When Cu substituting for Si at the coincidence interface of Si-terminated CoSi2(111) with Ti(0001) (one solute atom per 0.86 nm², matched at 7:12 surface cells, rotated by 10.9°, Ti strained by -2.2% and -2.2%) is calculated with r²SCAN (remark: not checked against measurements; an idealized interface, with no sites tried inside the Ti; the partner has distorted; the host has moments that may be an artifact; the interface was relaxed in a higher electronic state; the conductor would break within itself first), the free-surface segregation energy from a substitutional site in bulk CoSi2 (negative if bound) (solute on the CoSi2 fracture surface) is -0.26 eV. We ran r²SCAN ΔSCF on the O atom (of those within 4 Å) whose 1s level changes most at an O vacancy (charge 0) in amorphous mixed oxide of indium, gallium and zinc in the atomic proportions 2:1:3 (remark: not checked against measurements; a learned potential made the glass; some sites may ionize in a larger cell; some sites include a lasting rearrangement of the glass) and found that its core-level O 1s binding-energy shift (relative to its element's mean in the defect-free film, mean over 27 sites) is -0.14 eV, its core-level O 1s binding-energy shift (relative to its element's mean in the defect-free film, lowest of 27 sites) is -1.12 eV, its core-level O 1s binding-energy shift (relative to its element's mean in the defect-free film, highest of 27 sites) is 0.62 eV, its scatter (1σ) of the core-level O 1s binding-energy shift (over 27 sites) is 0.44 eV, its core-level O 1s binding-energy shift (relative to its element's mean in the defect-free film, mean over the 3 sites where it's bonded to 2 In and 1 Ga) is -0.05 eV and its core-level O 1s binding-energy shift (relative to its element's mean in the defect-free film, mean over the 4 sites where it's bonded to 2 In and 2 Zn) is -0.35 eV. When an MFM capacitor at V = 0 (film: Pca21 Hf$_{0.5}$Zr$_{0.5}$O$_2$ (001), both electrodes: W (110)) (8 cation planes, ordered cation sublattice, film's in-plane lattice imposed on bcc W, abrupt monodomain model, P taken from the cubic fluorite reference, top-interface H excess of 1/2 per topmost cation) is calculated with LDA on r²SCAN+rVV10 geometries (remark: not checked against measurements; such voltages were far off in lab checks, mostly with the wrong sign), the built-in voltage (top electron barrier minus bottom, at zero displacement field) is 0.02 V. When EtOH adsorbed on GaAs(100)-(2×2), ending in As-S pairs (coverage 0.78 per nm², intact) is calculated with r²SCAN+rVV10, the deformation energy of the surface is 0.03 eV, the deformation energy of the adsorbate is 0.01 eV, the interaction energy of the deformed adsorbate and surface is -0.65 eV and the nonlocal dispersion term of the adsorption energy is -0.24 eV. We ran r²SCAN+rVV10 on the band of the umbrella of CH3 bonded to N (2 modes per cell) at the reacting site after the step O-HfCl3* + Me2NNH2 → O-HfCl2(NHNMe2)* + HCl (earlier: HfCl4 binds at O-H and loses Cl as HCl) on α-cristobalite SiO2(101) with 4.9 single silanols per nm² (1.6 nm² cell) (remark: such values missed their lab check in r2SCAN+rVV10; the product may have lower forms) and found that its harmonic wavenumber (intensity-weighted mean) is 1427 cm-1 and its harmonic wavenumber with D in place of H is 1083 cm-1. We ran r²SCAN+rVV10 with HSE06 band edges on Bi on Sb's site in AlSb (F-43m) and found that its only stable charge is 0.00 e. We ran r²SCAN+rVV10 on a lone Pt atom on unsupported monolayer 1H-MoS$_2$ with one S vacancy on the upper face, under 4% in-plane biaxial tension (adatom arriving from the upper side, at its relaxed position, 80-atom periodic layer) and found that its highest filled level relative to the vacuum (on the atom's side) is -5.76 eV and its lowest empty level relative to the vacuum (on the atom's side) is -4.95 eV. We ran r²SCAN on a Ga atom (with a share of the trapped electrons; neighbours O at 1.86, 1.91 and 1.98 Å; nearest metal In at 2.62 Å; 2.75 Å from the defect) at an O vacancy holding one H (charge -1; as H on metal; the missing O was bonded to 2 In and 1 Ga; nearest metals In at 1.9 Å, In at 2.0 Å, Ga at 2.8 Å, In at 3.4 Å and In at 3.4 Å) in amorphous indium gallium oxide with an atomic In:Ga ratio of 2:1 (remark: not checked against measurements; a learned potential made the glass; it may ionize in a larger cell; metals trap two of the electrons, and in HSE06 such forms are almost never as stable as charge +1; includes a lasting rearrangement of the glass; without the cell's charged background, about 0.2 eV higher per unit of positive charge; with the core hole its sign may differ) and found that its initial-state Ga 1s binding-energy shift (relative to its element's mean in the defect-free film) is -0.19 eV and its initial-state Ga 1s binding-energy shift (relative to the same atom without the defect) is -0.21 eV. When N_O near the a-HfO$_2$/a-InGa$_3$Zn$_2$O$_8$ interface (interface 1, depth 0.1 Å into a-InGa$_3$Zn$_2$O$_8$, CN(Hf) = 2, CN(In) = 1) is calculated with HISS (remark: one site in one model; a metastable level in HSE06; includes a wider rearrangement of the stack; not converged with the cell's size; the same calculation in HSE06 missed its lab check), the transition level above valence band of amorphous InGa3Zn2O8 (0/-1) is 2.75 eV. When the elementary step Si$_2$H$_6$(ads) + F(ads) → SiH$_3$SiH$_2$(ads) + HF(ads) on C54-TiSi$_2$(131) (Si/Ti termination, axes a < b < c) is calculated with rev-vdW-DF2 (remark: this method missed its lab check), the activation barrier from the separately adsorbed reactants is 2.10 eV. When the reaction O-H* + (O)2AlMe* → (O)3Al* + CH4 (later ligand exchange; following O-H* + AlMe3 → O-AlMe2* + CH4 and then O-H* + O-AlMe2* → (O)2AlMe* + CH4; the grafted Al is bonded to two O and one OH of the surface) on hydroxylated α-Al2O3(0001), with 15.3 bridging OH per nm² (1.37 nm² cell) is calculated with HSE06-D3(BJ)//r²SCAN+rVV10 (remark: r2SCAN+rVV10 missed its lab check on barriers), the activation barrier is 1.08 eV and the reverse barrier (from the adsorbed products) is 1.14 eV. When an MFM capacitor at V = 0 (film: Pca21 Hf$_{0.5}$Zr$_{0.5}$O$_2$ (111), both electrodes: Ru (0001)) (6 cation planes thick, ordered alloy, hcp Ru strained to fit the film, abrupt single-domain model, polarization counted from cubic fluorite, with Sc in place of all the outermost cations and 1/2 O removed for each outermost cation at its top interface, polarized away from the top interface) is calculated with PBEsol on r²SCAN+rVV10 geometries (remark: the same calculation in HSE06 missed its lab check), the electron barrier (interface that the polarization points away from) is 1.90 eV, the electron barrier (interface that the polarization points toward) is 1.71 eV, the hole barrier (interface that the polarization points away from) is 2.09 eV and the hole barrier (interface that the polarization points toward) is 2.28 eV. We ran a mean-field microkinetic model on r²SCAN+rVV10//rev-vdW-DF2 (worse than guessing on published processes) on thermal atomic layer deposition of iridium on the Ir(211) surface from Ir(MeCp)(chd) followed by O$_2$ and then H$_2$ (doses: 10 Pa for 2 s then 100 Pa for 10 s then 100 Pa for 10 s, with 5 s purges, chd: 1,3-cyclohexadiene) (remark: this model missed its lab check; every site acts as a step edge in the model; the precursor already loosens a ligand as it lands; the model has no sink for the precursor's carbon, so any that stays limits growth; self-limited growth) and found that its net Ir growth per cycle (400 °C) is 7.5 atoms/nm². We ran DD-PBE0 on HSE06 geometries on Li on Al's site in wurtzite AlN (P63mc) (charge -1, spin 1/2, about C3v symmetry, nucleus: N with 3 Al at 1.89 Å and 1 Li at 2.37 Å, with the most spin) and found that its isotropic ¹⁴N hyperfine coupling a is 22.0 MHz, its axial ¹⁴N hyperfine coupling b (A∥ = a + 2b) is 34.6 MHz, its quadrupole coupling eQVzz/h of ¹⁴N is 5.34 MHz and its net spin on the atom (in its Voronoi cell) is 0.738 electrons. We ran r²SCAN on HSE06 geometries on an interstitial iridium atom (Ir$_{\mathrm{i}}$) in 4H-SiC (4H phase, +2 charge state, spin-1/2 state, near-Cs symmetry) (remark: this charge is never the stable one; sensitive to the k-mesh) and found that its net spin on all the C atoms is 0.28 electrons, its net spin on all the Ir atoms is 0.44 electrons and its net spin on all the Si atoms is 0.28 electrons. When Ni$_3$Si (Pm$\bar{3}$m) (Cu3Au-type (L1_2), tensile loading in the [111] direction, zero transverse and shear stresses) is calculated with RPBE (remark: the same calculation in r2SCAN missed its lab check; in r2SCAN an instability sets in before the peak), the ideal tensile strength (first peak of the true stress) is 28.5 GPa.